bare cubic TaN(100), distorted, reaction Ru(EtCp)(NC4H4) → Ru(NC4H4)* + EtCp* (Ru(EtCp)(NC4H4) = (ethylcyclopentadienyl)(pyrrolyl)ruthenium), 1.54 nm² cell | r2SCAN+rVV10 (remark: this method missed its lab check on barriers; a higher saddle may lie on the way; a structure isn't fully relaxed; crowded by its periodic images; its electronic state is in doubt; the adsorbed molecule has a nearly broken bond; the ideal slab's distortion is peculiar to this cell) | reaction barrier from the adsorbed state: 1.39 eV
OH-terminated amorphous HfO2 (6.7 OH nm⁻²), reaction Hf(NEtMe)4 → Hf(NEtMe)3* + NEtMe* (Hf(NEtMe)4 = tetrakis(ethylmethylamido)hafnium), 1.19 nm² of surface per supercell | ωB97M-V//r2SCAN+rVV10 (remark: not checked against measurements; one patch of a glass that a learned potential made) | reaction energy from the separated reactants to the adsorbed products: -1.13 eV
OH-terminated amorphous SiO2 (4.1 OH nm⁻²), reaction O-[C4H12NSi]* + Mo(NMe2)4 → O-Mo(NMe2)3* + [C4H12NSi]NMe2 (Mo(NMe2)4 = tetrakis(dimethylamido)molybdenum) at a full inhibitor layer of bis(dimethylamino)dimethylsilane (bound by SiMe2(NMe2)2 + H* → SiC4H12N* + C2H7N; 2.1 per nm²), cell footprint 1.45 nm², gas pressure set to 10 Pa | transition-state theory on r2SCAN+rVV10 (remark: not checked against measurements; from a constrained structure, not a true saddle; its electronic state is in doubt; one patch of a glass that a learned potential made; the slab has a lower form; with estimated vibrations) | log10 of the site-normalised net rate (s⁻¹) at 150 °C, parallel reactions not considered: -32.4 | log10 of the site-normalised net rate (s⁻¹) at 250 °C, parallel reactions not considered: -27.2 | log10 of the site-normalised net rate (s⁻¹) at 350 °C, parallel reactions not considered: -23.6
a-MoO3 surface (4.1 OH nm⁻²) representing the native oxide of molybdenum, reaction C4H9S* + H2O → BuSH + OH* at a full inhibitor layer of butanethiol (bound by BuSH + OH* → C4H9S* + H2O; 4.1 per nm²), cell footprint 1.46 nm², gas pressure set to 10 Pa | transition-state theory on optB88-vdW//r2SCAN+rVV10 (remark: r2SCAN+rVV10 missed its lab check on layers' densities and losses; an upper limit; from a constrained structure, not a true saddle; one patch of a glass that a learned potential made; with estimated vibrations) | Arrhenius activation energy of the surface reaction starting from the adsorbed state at 250 °C: 1.27 eV | lg(k/s⁻¹) for the reaction starting from the adsorbed state, 250 °C: 2.3 | base-10 logarithm of the reactive sticking coefficient, 250 °C: -10.1
bare TiSi2 (C54) (001), reaction C5H7O2* + H2O → Hacac + OH* at a full inhibitor layer of acetylacetone (enol) (bound by Hacac → C5H7O2* + H*; 2.6 per nm²), 1.57 nm² of surface per supercell | RPBE//r2SCAN+rVV10 (remark: r2SCAN+rVV10 missed its lab check on layers' densities and losses; includes a rearrangement of the surface; the slab has a lower form) | reaction barrier from the adsorbed state: 0.34 eV
hydroxylated hexagonal La2O3(0001), with 10.0 OH per nm², reaction MoCl5 → MoCl4* + Cl* at a full inhibitor layer of butanethiol (bound by BuSH + OH* → C4H9S* + H2O; 5.8 per nm²), less one molecule per cell,, 1.20 nm² cell | optB88-vdW//r2SCAN+rVV10 (remark: not checked against measurements; other bonds change too; the inhibitors move aside, over an unknown barrier; the slab has a lower form; the surface has many forms, and lower ones may exist) | reaction energy from the separated reactants to the adsorbed products: -0.44 eV
amorphous Al2O3 with 7.2 OH per nm², reaction Ru(acac)2(CO)2 → Ru(acac)2(CO)* + CO (Ru(acac)2(CO)2 = bis(acetylacetonato)dicarbonylruthenium), 2.22 nm² cell | optB88-vdW//r2SCAN+rVV10 (remark: r2SCAN+rVV10 missed its lab check on barriers; a higher saddle may lie on the way; an unconfirmed saddle; one patch of a glass that a learned potential made; the slab has a lower form) | reaction barrier from the adsorbed state: 2.04 eV | apparent activation energy relative to the separated reactants: 0.38 eV
hydroxylated m-ZrO2(-111) with 4.5 bridging OH/nm², reaction O-H* + Ru(EtCp)(dmpd) → O-Ru(EtCp)* + Hdmpd (Ru(EtCp)(dmpd) = (2,4-dimethylpentadienyl)(ethylcyclopentadienyl)ruthenium), cell footprint 1.33 nm², gas pressure set to 10 Pa | transition-state theory on optB88-vdW//r2SCAN+rVV10 (remark: not checked against measurements) | k_B T² d ln k_des/dT for the gaseous product at 250 °C: 0.78 eV | log10 of the rate coefficient for desorption of the gaseous product in s⁻¹ at 250 °C: 11.5
TiN(111) covered by a complete O layer continuing the N sublattice, with H on one third of the O atoms, reaction O-[C6H11]* + Ru(EtCp)2 → O-Ru(EtCp)* + [C6H11]EtCp (Ru(EtCp)2 = bis(ethylcyclopentadienyl)ruthenium) at a full inhibitor layer of 3-hexyne (bound by hexyne + H* → C6H11*; 3.1 per nm²), cell footprint 1.62 nm², gas pressure set to 10 Pa | transition-state theory on r2SCAN+rVV10 (remark: not checked against measurements; from a constrained structure, not a true saddle; other bonds change too; with estimated vibrations) | base-10 logarithm of the Arrhenius A factor for reaction from the adsorbed precursor state in s⁻¹ at 250 °C: 13.5 | lg(k/s⁻¹) for the reaction starting from the adsorbed state, 250 °C: -52.6
Ru (0001), bare, reaction Hf(NEtMe)4 → C12H31HfN4* + H* (by C-H scission; Hf(NEtMe)4 = tetrakis(ethylmethylamido)hafnium) at a full inhibitor layer of pyridine (bound by pyridine → pyridine*; 2.5 per nm²), cell footprint 1.57 nm², gas pressure set to 10 Pa | transition-state theory on optB88-vdW//r2SCAN+rVV10 (remark: not checked against measurements; the inhibitors move aside, over an unknown barrier; with estimated vibrations) | Arrhenius activation energy of the surface reaction starting from the adsorbed state at 250 °C: 0.68 eV | lg(k/s⁻¹) for the reaction starting from the adsorbed state, 250 °C: 3.2
Co (0001), bare, tricarbonyl(trimethylenemethane)ruthenium adsorbed on a full inhibitor layer of butanal (bound by butanal → C4H7O* + ½ H2; 6.1 per nm²), 1.47 nm² of surface per supercell | r2SCAN+rVV10 (remark: not checked against measurements) | ΔE_ads for the molecularly adsorbed state (negative = stable): -0.37 eV
Si(100)-(2×1) surface with one NH2 and one H per dimer and all NH2 groups aligned on one side of the row, reaction N-H* + MoO2Cl2 → N-MoOCl2(OH)*, 1.18 nm² of surface per supercell | HSE06-D3(BJ)//r2SCAN+rVV10 (remark: not checked against measurements; other bonds change too) | reaction energy from the separated reactants to the adsorbed products: -2.41 eV
w-CoO(0001) with a bridging OH density of 5.7 × 10¹⁴ cm⁻² (Co native oxide model), reaction O-[C3H9Si]* + HfCl4 → O-HfCl3* + [C3H9Si]Cl at a full inhibitor layer of (dimethylamino)trimethylsilane (bound by SiMe3(NMe2) + H* → SiC3H9* + C2H7N; 2.8 per nm²), cell footprint 1.40 nm², gas pressure set to 10 Pa | transition-state theory on optB88-vdW//r2SCAN+rVV10 (remark: not checked against measurements; other bonds change too; this method nearly closes the oxide's gap; with estimated vibrations) | log10 of the site-normalised net rate (s⁻¹) at 150 °C, parallel reactions not considered: -14.4 | log10 of the site-normalised net rate (s⁻¹) at 250 °C, parallel reactions not considered: -12.1 | log10 of the site-normalised net rate (s⁻¹) at 350 °C, parallel reactions not considered: -10.6
hydroxylated wurtzite ZnO(0001), with 5.6 bridging OH per nm², reaction O-H* + HfCp(NMe2)3 → O-Hf(C5H5)(NMe2)2* + HNMe2 (HfCp(NMe2)3 = (cyclopentadienyl)tris(dimethylamido)hafnium), 1.08 nm² cell, gas at 10 Pa | transition-state theory on optB88-vdW//r2SCAN+rVV10 (remark: r2SCAN+rVV10 missed its lab check on sticking probabilities; a lower path may exist; a lower, reacted state exists; includes a rearrangement of the surface; other bonds change too; the adsorbed molecule has a nearly broken bond; the polar slab has an unscreened field) | Arrhenius activation energy of the surface reaction starting from the adsorbed state at 250 °C: 0.05 eV | lg(k/s⁻¹) for the reaction starting from the adsorbed state, 250 °C: 12.0
Si0.5Ge0.5(100)-(2×1), with one H on each dimer atom, reaction Si-H* + Hf(NEtMe)4 → Si-NEtMe* + HfH(NEtMe)3 (Hf(NEtMe)4 = tetrakis(ethylmethylamido)hafnium), 1.22 nm² cell | optB88-vdW//r2SCAN+rVV10 (remark: r2SCAN+rVV10 missed its lab check on barriers; a lower path may exist; crowded by its periodic images; one random arrangement of the alloy) | reaction barrier from the adsorbed state: 0.86 eV | apparent activation energy relative to the separated reactants: -0.24 eV
W (110), bare, reaction Hf(NMe2)4 → Hf(NMe2)3* + NMe2* (Hf(NMe2)4 = tetrakis(dimethylamido)hafnium) at a full inhibitor layer of benzoic acid (bound by PhCOOH → C7H5O2* + ½ H2; 2.0 per nm²), 1.48 nm² of surface per supercell | r2SCAN+rVV10 (remark: not checked against measurements; the inhibitors move aside, over an unknown barrier) | apparent activation energy relative to the separated reactants: 1.37 eV | reaction barrier from the adsorbed state: 2.28 eV | change in transition-state energy due to the inhibitor (inhibited − uninhibited, most favorable site on each): 4.96 eV | reaction energy from the separated reactants to the adsorbed products: -0.50 eV